DFT results

1. amorphous oxide of In and Zn in the atomic ratio 1:1, In atom (with a share of the trapped electrons; neighbours O at 2.08, 2.11 and 2.28 Å; nearest metal In at 2.82 Å; 3.17 Å from the defect) at interstitial H (charge -1; as a hydroxyl; nearest metals In at 2.6 Å, In at 2.7 Å, In at 3.2 Å, In at 3.2 Å and In at 3.4 Å): r2SCAN (remark: a learned potential made the glass; it may ionize in a larger cell; metals trap two of the electrons, and in HSE06 such forms are almost never as stable as charge +1) increase in s-electron count within the atomic sphere relative to the same atom without the defect 0.23
2. diamond (carbon), B–H defect pair (B_C–H_i), net spin 1 μB at charge -1 and 0 μB at charge -2: HSE06 + one-dimensional multiphonon theory (remark: the pair isn't bound at some charges; such values missed their lab check badly, and real capture can be far faster) direct multiphonon-emission cross section for conduction-band electron capture at room temperature, q = -1 2.7e-19 cm², direct multiphonon-emission cross section for conduction-band electron capture at 150 K, q = -1 2.9e-20 cm², direct multiphonon-emission cross section for conduction-band electron capture at 450 K, q = -1 7.3e-19 cm², electron capture coefficient Cn at room temperature by direct multiphonon capture, initial charge state -1 4.5e-12 cm³/s, thermal activation energy of σn near 300 K, electron capture at q = -1 0.07 eV
3. m-hafnium oxide, Sr–Cu defect pair (Sr_Hf–Cu_i), charge +2, spin 1/2, about C1 symmetry, nucleus: Hf with 7 O at 2.01 to 2.45 Å, 2.04 Å from the atom with the most spin: HSE06 ∫(ρ↑ − ρ↓) dV over the atom's Voronoi cell -0.015 electrons, s-orbital spin population in the atom's PAW sphere -0.001 electrons, p-orbital spin population in the atom's PAW sphere -0.001 electrons, Nd↑ − Nd↓ in the atom's PAW sphere -0.014 electrons
4. β-Si3N4 in P63/m, P on Si's site next to Ti on Si's site, charge -2, spin 1/2, about C1 symmetry, nucleus: Si with 4 N at 1.67 to 1.75 Å, 3.1 Å from the atom with the most spin: PBEsol on HSE06 geometries (remark: the isotropic part lacks core polarization) isotropic part of the ²⁹Si hyperfine tensor -17.2 MHz, ²⁹Si anisotropic hyperfine parameter b (with A∥ = a + 2b) -1.16 MHz